First-principles data

| compound | space group | case | method | result |
|---|---|---|---|---|
| monoclinic GeSb2S2Te2 | #8 | under 0.5 GPa pressure | PET-OMat-S (machine-learned potential) | V/N 29.9 Å^3/atom |
| SrPbHf2O6 | Pmm2 | -1.5% biaxial strain in the (001) plane | MACE-MPA-0 (machine-learned potential) | energy relative to the unstrained structure 5.854 meV per atom; average of the two in-plane principal stresses (tension taken as positive) -4.270 GPa |